Computed values

| crystal | symmetry | case | theory | energy relative to the unstrained cell [meV/atom] | uniaxial stress, positive in tension [GPa] |
|---|---|---|---|---|---|
| GaInZn3O6 | No. 160 | uniaxially strained by +2.4% along [1-100] | PET-OMat-S+D3(BJ) (machine-learned potential) | 2.951 | 3.326 |